compound  space group  case  theory  remark  result
CdK2Rb2P2(11-20) slab  R-3m  11.6 Å film  HSE  -  ionization potential 2.86 eV
SnGe6  P-1  neutral germanium vacancy defect (VGe) (site 4 of 6), 28-atom cell, Ge-rich  PET-OMAD-S (machine-learned potential)  doubtful: a label or description may not fit the structure that was computed  formation energy 1.28 eV
Zn2NiSr2P3  P63/mmc  zirconium at the strontium position (ZrSr), 1 in 12  r²SCAN  -  density of states within about 0.4 eV of the Fermi level 0.234 states/eV per atom
Zn2Rh2Sr  I4/mmm  neutral rhodium vacancy defect (VRh) (4-fold site), 30-atom cell  HSE  doubtful: the average over energy may be far from the value at the Fermi level itself, and can even change the other way  density of states within about 0.4 eV of the Fermi level 0.327 states/eV per atom
VZn8  I4/mmm  -  HSE  -  formation energy -0.01 eV/atom
Ga2Al5P7  Imm2  neutral Al vacancy (site 3 of 3), 28-atom cell  GGA-PBEsol  -  mean outward shift of the defect site's first shell of neighbours -0.124 Å; largest shift of a host atom 0.247 Å
Cu4Ag5  Fmmm  -  PET-MAD-S 1.6 (machine-learned potential)  -  volume 14.7 Å³/atom
AuPd3P8  R-3  neutral antisite gold on the palladium sublattice (AuPd), 24-atom cell  GGA-PBEsol  -  density of states within about 0.4 eV of the Fermi level 0.400 states/eV per atom
GaZn3Sr3  P-1  -  PET-MAD-S 1.6 (machine-learned potential)  without LO-TO splitting  highest zone-center phonon 176 cm-1
In2Ca4O(001) slab  I41/amd  13.7 Å film  DFT-LDA  -  density of states within about 0.2 eV of the Fermi level 0.779 states/eV per atom
Co2Ru4NbTa  P4/mmm  neutral tantalum vacancy defect (VTa), 32-atom cell, from the pure elements  GGA-PBEsol  -  formation energy 4.77 eV
Cr2Hf3N5(001) slab  I4/mmm  10.9 Å film  r2SCAN+rVV10  -  density of states within about 0.2 eV of the Fermi level 0.319 states/eV per atom; spin polarisation near the Fermi level 18.89 %; largest spin moment on one atom 2.863 μB
IrNaS2  P-3m1  neutral iridium vacancy defect (VIr), 36-atom cell, from the pure elements  vdW-DF  doubtful: it includes the strain energy of another functional's geometry  formation energy 1.81 eV
Li2KAs  Pmmn  -  HSE  -  theoretical band gap 1.36 eV
RhIrHfSc  F-43m  ruthenium at the rhodium position (RuRh), 1 in 8  MACE-MPA-0 (machine-learned potential)  -  substitution energy 0.33 eV
MnNiSn  F-43m  (110) surface, 10.2 Å film  optB86b-vdW  doubtful  spin polarisation near the Fermi level -0.84 %
Ga5N3S3  Pmm2  -  GGA-PBEsol  -  reflectance at 589 nm 24.17 %; refractive index at 589 nm 2.908; extinction coefficient at 589 nm 0.262; refractive index at 193 nm 2.542; extinction coefficient at 193 nm 2.232
Lu4Te3O4  C2/m  -  B1WC  -  theoretical band gap 1.10 eV
Ge4C  -  (11-20)-cut slab, about 7 Å thick ({110} on the underlying cubic axes), with Sn for the outermost Ge  HSE  -  theoretical band gap 0.00 eV
WCo4Al  P-3m1  (10-10) surface, 4.0 Å film  GGA-PBEsol  -  density of states within about 0.2 eV of the Fermi level 1.370 states/eV per atom; spin polarisation near the Fermi level -37.14 %; largest spin moment on one atom 1.305 μB
BiSnNi  -  (11-20)-cut slab, about 8 Å thick (on the ordered crystal's own axes)  vdW-DF-cx  doubtful  density of states within about 0.2 eV of the Fermi level 0.465 states/eV per atom
Zn2TlRbSb2  P-3m1  -  MACE-MPA-0 (machine-learned potential)  -  lowest optical phonon at the zone centre (negative if imaginary) 39.16 cm⁻¹
In3Sc9O2  P-3m1  nitrogen at the oxygen position (NO), 1 in 4  HSE  -  density of states within about 0.4 eV of the Fermi level 0.737 states/eV per atom
Fe2Zn13S6Se9  P1  far pair  HSE  doubtful: the reference from which the result counts may be unsound  interaction energy of the pair (negative for attraction) -0.024 eV